First-principles data

## carbon [Fd-3m, #227], S<sub>C</sub>-S<sub>C</sub>, charge +1, spin 1/2, about C2h symmetry, nucleus: C with 4 C at 1.51 to 1.56 Å, 2.56 Å from the atom with the most spin, mean of 4 alike
DD-PBE0 on HSE06 geometries results
isotropic ¹³C hyperfine coupling a: 9.59 MHz
axial ¹³C hyperfine coupling b (A∥ = a + 2b): 1.64 MHz
net spin on the atom (in its Voronoi cell): 0.013 electrons

## 4H-carborundum [P6<sub>3</sub>mc, #186], F<sub>i</sub>-Sc<sub>Si</sub>, 4H polytype, charge +1, spin 1/2, on the quasi-cubic site of Si, about Cs symmetry, nucleus: C with 3 Si at 1.82 to 1.85 Å and 1 Sc at 2.06 Å, 3.69 Å from the atom with the most spin, mean of 2 alike
PBEsol on HSE06 geometries results
isotropic ¹³C hyperfine coupling a: 2.31 MHz
axial ¹³C hyperfine coupling b (A∥ = a + 2b): 5.14 MHz
net spin on the atom (in its Voronoi cell): 0.051 electrons